According to r2SCAN+rVV10, Rh3Zn5 (space group Cmmm) has a ΔHf of -0.4 eV per atom.
At the r²SCAN level, B6NbV2 (space group P6/mmm) shows a ΔHf of -0.8 eV per atom.
According to r²SCAN, Ag9Sr2Zn8 (space group R-3m) has a ΔHf of -0.1 eV per atom.
According to r²SCAN, Al3Co4Cu2Hf3 (space group P3m1) has a ΔHf of -0.5 eV per atom.
According to PBE, NaS2Y (space group R-3m) has a ΔHf of -1.9 eV per atom.
According to r2SCAN+rVV10, BiTe2Tl (space group P-3m1) has a ΔHf of -0.3 eV per atom.
At the r²SCAN level, Gd3InN (space group Pm-3m) shows a ΔHf of -1.1 eV per atom.
At the r²SCAN level, Eu3OSn (space group Pm-3m) shows a ΔHf of -1.7 eV per atom.